DFT results

PET-MAD-S 1.6 (machine-learned potential) predicts that LaAl$_2$Si$_2$ (space group P-3m1) (+1% biaxial strain in the (0001) plane) (remark: without LO-TO splitting) has an ω$_{max}$(Γ) of 353 cm-1.
r²SCAN gives Ba$_4$Zr$_3$PbO$_{12}$ (space group Im-3m) (+1.6% uniaxial strain along [111], other dimensions held) (remark: without LO-TO splitting) an ω$_{max}$(Γ) of 742 cm-1.
PBEsol+D3(BJ) gives MgHg$_2$Te$_3$ (space group Imm2) (at 4 GPa) (remark: doubtful: it relaxed to a cell whose proportions differ from the given one's by over 8%; without LO-TO splitting) an ω$_{max}$(Γ) of 318 cm-1.
Experimentally, unstrained SnO2 (rutile, P42/mnm) has a highest zone-centre phonon of 782 cm⁻¹ (single crystal, B2g). DFT-LDA predicts that tetragonal rutile stannic oxide (-3.6% biaxial strain in the (100) plane) (remark: without LO-TO splitting) has an ω$_{max}$(Γ) of 773 cm-1.
HSE gives AuAlS$_2$ (space group I4/mcm) (on the lattice of InAlS2) (remark: without LO-TO splitting) an ω$_{max}$(Γ) of 483 cm-1.
MACE-MPA-0+D3(BJ) (machine-learned potential) predicts that Li$_4$Sn$_2$Se$_3$STe$_2$ (space group P1) (remark: without LO-TO splitting) has an ω$_{max}$(Γ) of 404 cm-1.
GGA-PBEsol gives Ag2SeO4 (space group Fddd) (remark: without LO-TO splitting) an ω$_{max}$(Γ) of 798 cm-1.
SevenNet-l3i5 (machine-learned potential) predicts that VCrIr3Mn3 (space group P-6m2) (+2% uniaxial strain along [11-20]) (remark: without LO-TO splitting) has an ω$_{max}$(Γ) of 322 cm-1.
PET-OMat-S (machine-learned potential) predicts that AlZn3 (space group R-3m) (+3% biaxial strain in the (0001) plane, other dimensions held) (remark: without LO-TO splitting) has an ω$_{max}$(Γ) of 222 cm-1.
HSEsol predicts that Co$_4$NbV$_3$ (space group I4/mmm) (remark: without LO-TO splitting) has an ω$_{max}$(Γ) of 337 cm-1.
GGA-PBEsol predicts that AlBP$_2$ (space group P-4m2) (-0.5% biaxial strain in the (001) plane) (remark: without LO-TO splitting) has an ω$_{max}$(Γ) of 670 cm-1.
GGA-PBEsol gives VSi (space group P213) (remark: without LO-TO splitting) an ω$_{max}$(Γ) of 474 cm-1.